First-principles data

o-hafnium oxide in #29, C_O, on the O site with 4 Hf neighbours at a mean 2.18 Å, net spin 1 μB at charge +5 and 0 μB at charge +4 by r²SCAN (remark: it has rearranged away from the named sites; one charge is never the lowest (negative U); an unsure charge correction; a lower structure may be missing; such values missed their lab check) => spectral width of the emission at T = 0 K (e⁻ capture, initial q = +5) 0.62 eV
4H-SiC in P63mc, Cl on C's site next to vanadium (V, which isn't a vacancy) on Si's site, on the quasi-cubic site of C and the quasi-cubic site of Si, net spin 1 μB at charge +3 and 2 μB at charge +2 by r²SCAN (remark: such values missed their lab check) => spectral width of the emission at T = 0 K (e⁻ capture, initial q = +3) 0.37 eV